Simulation summary

Q: What does r2SCAN+rVV10 give for (diethylamino)trimethylsilane adsorbed on amorphous SiO2 with 4.1 OH/nm² (cell footprint 1.45 nm²) (remark: not checked against measurements; one patch of a glass that a learned potential made; the slab has a lower form)?
A: The non-dissociative adsorption energy (negative if bound) is -1.06 eV.